compound	space group	case	method	remark	result
CuAu-ordered InGaP2	P-4m2	-	RPBE+D3	-	mean atomic volume 23.5 Å^3/atom
Sc2Ge2Se2S3	P3m1	-	LDA	-	mean atomic volume 20.4 Å^3/atom
Bi5Sb3	R3m	-	r²SCAN+D4	-	lowest ω_opt(Γ) (< 0 if imaginary) 31.24 cm⁻¹
Hf3C2	P63/mmc	-	SCAN	-	DOS near E_F (about ±0.2 eV) 0.238 states/eV per atom
VPtSe4	P-3m1	-	rev-vdW-DF2	-	DOS near E_F (about ±0.2 eV) 0.451 states/eV per atom; spin polarisation of the electronic states near the Fermi level 75.70 %; largest on-site spin moment 1.378 μB
Pt2Ni2SiGe3	Pm	[001] axis strained uniaxially by -0.5%	RPBE	-	DOS near E_F (about ±0.2 eV) 0.356 states/eV per atom
cubic perovskite BaMoO3	Pm-3m	-	r2SCAN	-	DOS near E_F (about ±0.2 eV) 0.399 states/eV per atom
Mg2HgTe3	Imm2	-	PET-OMat-S (machine-learned potential)	-	lowest ω_opt(Γ) (< 0 if imaginary) 28.91 cm⁻¹
BAlAsSb	P3m1	-	PBE	without LO-TO splitting	highest optical phonon frequency at Γ 576 cm⁻¹
cubic perovskite LaAlO3	-	[110] axis strained uniaxially by +1.5%	PBEsol	-	energy relative to the unstrained structure 2.467 meV per atom; stress along the uniaxial loading direction (positive for tension) 5.110 GPa
SrZrFe4	F-43m	P = 4 GPa	PBE	-	largest on-site spin moment 2.224 μB
AgTaO3	R-3c	-	LDA	-	hole eff. mass (directional harmonic avg.) 1.602 mₑ
RbCuMnN2	P-4m2	at 6 GPa	PBE	-	change in cell volume -7.608 %
Ta5CB4	R-3m	P = 3 GPa	PBEsol	-	mean atomic volume 11.6 Å^3/atom
ZnAg6Cl8	Fm-3m	-	PET-OMat-S (machine-learned potential)	-	lowest ω_opt(Γ) (< 0 if imaginary) 28.23 cm⁻¹
KLaCrO4	Cmcm	Amm2 ordering, 78% unlike pairs	PBEsol	-	total magnetic moment per atom 0.28 Bohr magnetons per atom
SnCd3S4	Cmmm	at the lattice parameters of SnGe3S4	PBEsol	-	average nearest-neighbour interatomic distance 2.695 Å; average of the 6 shortest interatomic distances from the Cd site 2.705 Å
La4N3F3	P2/m	-4.5% (001) biaxial strain	PBE	-	mean atomic volume 17.5 Å^3/atom
Cd8SSe3Te4	C2/m	-	PET-MAD-S 1.6 (machine-learned potential)	without LO-TO splitting	highest optical phonon frequency at Γ 180 cm⁻¹
PtNi3Ge2Si2	Pm	-	PBE	-	shortest Pt–X distance (X in the first shell) 2.373 Å; longest center-to-vertex distance in the Pt coordination polyhedron 2.919 Å
Pt3PdGeSi3	Pm	+3% biaxial strain in the (100) plane	PBEsol	-	mean atomic volume 15.6 Å^3/atom
In2PSb	P3m1	+1% (11-20) biaxial strain	PBEsol	-	unit-cell edge length a 4.393 Å; c lattice constant 7.292 Å; density 5.258 g/cc; average nearest-neighbour interatomic distance 2.632 Å; shortest In–X distance (X in the first shell) 2.567 Å; longest center-to-vertex distance in the In coordination polyhedron 2.844 Å
LiLaMn2O6	Pmc21	-	r2SCAN	-	total magnetic moment per atom 0.60 Bohr magnetons per atom
Ca2ScNbO6	P4/mmm	-	r2SCAN	doubtful	conduction-band effective mass 0.45 mₑ
Tl2MnCoBr6	P-3m1	+0.75% (0001) biaxial strain	PET-OMat-S (machine-learned potential)	-	mean atomic volume 31.1 Å^3/atom
BaSrHf2O6	P4/mmm	+2% uniaxial strain along [010], other dimensions held	PBE	-	conduction-band effective mass 0.48 mₑ
Co7NiSi8	R3	+1.5% (0001) biaxial strain	PET-OMat-S (machine-learned potential)	-	mean atomic volume 11.1 Å^3/atom
Y2ScGaO6	R3	-	r2SCAN	-	density 5.131 g/cc; average nearest-neighbour interatomic distance 2.079 Å; unit-cell edge length a 5.501 Å; c lattice constant 14.39 Å; average of the 6 shortest interatomic distances from the Sc site 2.157 Å
WAsI	P-6m2	P = 2 GPa	PBE	-	DOS near E_F (about ±0.2 eV) 0.724 states/eV per atom
CuAl3	P4/mmm	-	LDA	-	incompressibility 101 GPa
Ti2CN	P4/mmm	[100] axis strained uniaxially by +2%	PBE	-	mean atomic volume 10.0 Å^3/atom
GeSi3C3Sn	P3m1	P = 4.5 GPa	r²SCAN+rVV10	-	mean atomic volume 13.4 Å^3/atom